- MnP-type NiSi, substitutional Rh impurity at the Ni site (Rh(Ni)): PBEsol (remark: not checked against measurements) relaxation volume 4.9 Å³, slope of the formation energy with tensile biaxial strain in the (001) plane -27 meV/%, slope of the formation energy with tensile strain under uniaxial stress along [100] -27 meV/%
- amorphous indium-zinc oxide (1:1 In:Zn), In atom (bonded to 5 O at 2.03 to 2.21 Å), sample 3, generated by quenching, no defect introduced: r2SCAN with semicore states (remark: such values missed their lab check, which had only other elements; a learned potential made the glass) quadrupole coupling C_Q of ¹¹⁵In -127 MHz
- TiO2 in its anatase form, film orientation: (100), biaxial strain: -2%, space group: Imma, No. 74: r2SCAN+rVV10 (remark: not checked against measurements) share of O in the valence band edge 0.97, share of Ti in the conduction band edge 0.98
- Ce-substituted Pca2₁ ZrO2, 6.25% of cation sites, (111) film, ε_xx = ε_yy = +1%, single SQS cell (Zr30Ce2O64): PBEsol (remark: not checked against measurements) lattice constant a 5.294 Å, lattice constant b 5.100 Å, lattice constant c 5.116 Å